compound  case  theory  ω_harm (64-site cell, 1 k-point) [cm⁻¹]
Si  O–H defect pair (Oᵢ–Hᵢ), charge -1, Cs symmetry, local vibrational mode: the 2nd highest of 5, an asymmetric Si-O-Si stretch  HSE06 at r²SCAN's lattice  1071